Computed values

monoclinic CsLiSnBr4Cl2 in C2, #5, -3% biaxial strain in the (001) plane, other dimensions held
functional: HSE06 hybrid DFT
mean distance to the nearest neighbour: 2.627 Å
shortest distance from Br to its first shell of neighbours: 2.599 Å
longest distance from Br to its first shell of neighbours: 2.726 Å

Sn7Se2Te5 in C2/m, +4.5% shear strain between [100] and [010]
functional: r2SCAN meta-GGA
mean distance to the nearest neighbour: 3.033 Å
shortest distance from Se to its first shell of neighbours: 2.947 Å
longest distance from Se to its first shell of neighbours: 3.206 Å

In2Si2O7 in C2/m, -2.4% uniaxial strain along [010], other dimensions held
functional: r2SCAN meta-GGA
mean distance to the nearest neighbour: 1.706 Å
shortest distance from In to its first shell of neighbours: 2.098 Å
longest distance from In to its first shell of neighbours: 2.247 Å

trigonal MnSeF in P3m1, #156, +2.25% shear strain between [11-20] and [1-100]
functional: r2SCAN+rVV10
mean distance to the nearest neighbour: 2.252 Å
shortest distance from F to its first shell of neighbours: 2.131 Å
longest distance from F to its first shell of neighbours: 2.195 Å

trigonal SrSbBiO6 in P312, #149, +3% uniaxial strain along [11-20], other dimensions held
functional: r2SCAN meta-GGA
mean distance to the nearest neighbour: 2.086 Å
shortest distance from Bi to its first shell of neighbours: 2.118 Å
longest distance from Bi to its first shell of neighbours: 2.136 Å

hexagonal CoB in P6_3/mmc, #194, on the lattice of IrB
functional: r2SCAN meta-GGA
mean distance to the nearest neighbour: 2.121 Å
mean distance from the Co site to its 6 nearest neighbours: 2.245 Å

orthorhombic ordered In0.4Al0.6As0.4Sb0.6 in Imm2, #44, on the lattice of In2Ga3As2Sb3
functional: r2SCAN meta-GGA
mean distance to the nearest neighbour: 2.614 Å
mean distance from the Al site to its 4 nearest neighbours: 2.611 Å

cubic Mn3Cu in Pm-3m, #221, on the lattice of Mn3Pt
functional: DFT (PBEsol)
mean distance to the nearest neighbour: 2.540 Å
mean distance from the Cu site to its 12 nearest neighbours: 2.540 Å

monoclinic Sc2Te2Se in Cc, #9, +1.5% shear strain between [010] and [001]
functional: HSE06 hybrid DFT
mean distance to the nearest neighbour: 2.774 Å
shortest distance from Sc to its first shell of neighbours: 2.700 Å
longest distance from Sc to its first shell of neighbours: 3.064 Å

orthorhombic V5In in Cmmm, #65, on the lattice of V5Al
functional: r2SCAN meta-GGA
mean distance to the nearest neighbour: 2.477 Å
mean distance from the In site to its 14 nearest neighbours: 2.820 Å

cubic MgHf3C in Pm-3m, #221, on the lattice of MgTi3C
functional: r2SCAN meta-GGA
mean distance to the nearest neighbour: 2.299 Å
mean distance from the Hf site to its 2 nearest neighbours: 2.123 Å

cubic ordered Mg0.75Hg0.25Se in P-43m, #215, on the lattice of Mg3HgS4
functional: r2SCAN meta-GGA
mean distance to the nearest neighbour: 2.462 Å
mean distance from the Se site to its 4 nearest neighbours: 2.478 Å

monoclinic ScCuSnS3 in P2_1/m, #11, on the lattice of YCuSnS3
functional: DFT (PBEsol)
mean distance to the nearest neighbour: 2.418 Å
mean distance from the Sc site to its 6 nearest neighbours: 2.640 Å

orthorhombic MgZn2SeTe2 in Imm2, #44, +6.75% shear strain between [100] and [010]
functional: r2SCAN meta-GGA
mean distance to the nearest neighbour: 2.547 Å
shortest distance from Zn to its first shell of neighbours: 2.473 Å
longest distance from Zn to its first shell of neighbours: 2.652 Å

PbGe3 in R-3m, on the lattice of SnGe3
functional: r2SCAN meta-GGA
mean distance to the nearest neighbour: 2.471 Å
mean distance from the Pb site to its 4 nearest neighbours: 2.692 Å

LaNaO2 in R-3m, on the lattice of LaCuO2
functional: HSE06 hybrid DFT
mean distance to the nearest neighbour: 2.062 Å
mean distance from the Na site to its 2 nearest neighbours: 1.954 Å

Rb2Ca2SbBi in P4mm, +3% uniaxial strain along [100], other dimensions held
functional: r2SCAN meta-GGA
mean distance to the nearest neighbour: 3.393 Å
shortest distance from Rb to its first shell of neighbours: 3.792 Å
longest distance from Rb to its first shell of neighbours: 4.785 Å

RbLaSeTe in R3m, on the lattice of CsLaSeTe
functional: r2SCAN meta-GGA
mean distance to the nearest neighbour: 3.283 Å
mean distance from the Rb site to its 6 nearest neighbours: 3.731 Å

GaAl4As2N3 in C2, on the lattice of GaAl4P2N3
functional: r2SCAN meta-GGA
mean distance to the nearest neighbour: 1.997 Å
mean distance from the As site to its 4 nearest neighbours: 2.354 Å

Hf2CoN in Cmcm, -2.4% uniaxial strain along [010], other dimensions held
functional: r2SCAN meta-GGA
mean distance to the nearest neighbour: 2.290 Å
shortest distance from Co to its first shell of neighbours: 2.450 Å
longest distance from Co to its first shell of neighbours: 2.819 Å

cubic Cs2RbRhCl6 in Fm-3m, #225, +3% shear strain between [110] and [001]
functional: r2SCAN meta-GGA
mean distance to the nearest neighbour: 2.708 Å
shortest distance from Rb to its first shell of neighbours: 3.068 Å
longest distance from Rb to its first shell of neighbours: 3.068 Å

orthorhombic MnAlF5 in Immm, #71, +2.4% biaxial strain in the (100) plane, other dimensions held
functional: HSE06 hybrid DFT
mean distance to the nearest neighbour: 1.857 Å
shortest distance from F to its first shell of neighbours: 1.800 Å
longest distance from F to its first shell of neighbours: 2.082 Å

monoclinic ordered Ga0.5Al0.5BP2 in Pm, #6, -2.4% biaxial strain in the (100) plane, other dimensions held
functional: HSE06 hybrid DFT
mean distance to the nearest neighbour: 2.042 Å
shortest distance from P to its first shell of neighbours: 1.933 Å
longest distance from P to its first shell of neighbours: 2.306 Å

rhombohedral CaRhZn2 in R3m, #160, on the lattice of CaAgZn2
functional: r2SCAN meta-GGA
mean distance to the nearest neighbour: 2.640 Å
mean distance from the Rh site to its 10 nearest neighbours: 2.851 Å